[r2SCAN on r2SCAN+rVV10 geometries] bare (111)-oriented copper surface, F atom (bonded to I, and to Cu of the surface; F-I 2.13 Å, F-surface Cu 2.12 Å; one of 2 alike) of intact adsorbed IF5, coverage 1.14 per nm² (remark: partly dissociated, with a bond stretched by over 18%): Bader charge of F (ground state) = -0.68 e, Bader charge of F (with the core hole, counting its charge) = -0.05 e, adsorbate's gain of Bader electrons with the core hole (which overstates the charge transfer) = 0.55
[RPBE + harmonic transition-state theory on rescaled rev-vdW-DF2 geometries and vibrations] H diffusion into the Al-terminated Al3Ta(110) surface, the most weakly bound atom of an adsorbed layer of 10.0 H atoms/nm² (7 per cell), with the others left on the surface, from its most stable site on the surface to that up to 2.15 Å deep, no tunneling (remark: not checked against measurements): log10 of the rate constant in s⁻¹ (200 °C) = 3.1, log10 of the rate constant in s⁻¹ (300 °C) = 4.8, log10 of the rate constant in s⁻¹ (400 °C) = 6.1